Computed values

Within r²SCAN+rVV10, an antipolar Pbca HfO2 (100) slab in vacuum (6 cation layers) (reference cell for hkl: 10.0 × 5.2 × 5.0 Å, adsorbate loading per face: 2 NH3 per 26 Å²) (remark: not checked against measurements; the lowest empty level may be a vacuum state; sensitive to the arrangement of H; the k-mesh can miss a band edge) is found to have an electron affinity referenced to the mean vacuum level of the two surfaces of 0.54 eV and a theoretical electronic band gap (counting any surface states) of 4.31 eV.
a free-standing (011) slab of monoclinic (P21/c) ZrO2 with 8 cation layers (each face with 1 O exchanged for NH per 38 Å²) was studied in HSE06 on r²SCAN+rVV10 geometries (remark: not checked against measurements; sensitive to the arrangement of H; the k-mesh can miss a band edge), where its average bulk-based EA of the two surfaces equals 1.76 eV.
a free-standing (-111) slab of monoclinic (P21/c) Hf0.5Zr0.5O2 with 2 cation layers (interleaved Hf and Zr atomic planes, adsorbate-free) was studied in r²SCAN+rVV10 (remark: not checked against measurements; the k-mesh can miss a band edge), where its EEA from the bulk CB edge on the high-vacuum-level side of the film equals 2.78 eV and its electron affinity from the bulk CBM at the surface with the lower vacuum level equals 2.72 eV.
Within HSE06 on r²SCAN+rVV10 geometries, an unsupported (110) thin film of fluorite-structured CeO2 (Fm-3m) with 5 cation layers (clean surface) (remark: not checked against measurements; the k-mesh can miss a band edge) is found to have an average bulk-based EA of the two surfaces of 2.58 eV.
Within HSE06 on r²SCAN+rVV10 geometries, a free-standing (0001) film of 4 cation layers cut from layered hexagonal (P63/mmc) ZnO (indices in the a, b, c = 3.4, 3.4, 4.4 Å setting, adsorbate-free) (remark: not checked against measurements; the k-mesh can miss a band edge) is found to have an average bulk-based EA of the two surfaces of 3.69 eV.
Within one-shot HSE06 on r²SCAN+rVV10 orbitals and geometries, a freestanding anatase (I41/amd) TiO2 (101) slab with 4 cation layers (2×1 cell, with 2 × (O replaced by 2 F) on each face per 39 Å² cell) (remark: not checked against measurements; one-shot gaps come out too wide in this compound; the k-mesh can miss a band edge) is found to have an electron affinity referenced to the mean vacuum level of the two surfaces of 5.93 eV and a theoretical electronic band gap (counting any surface states) of 4.37 eV.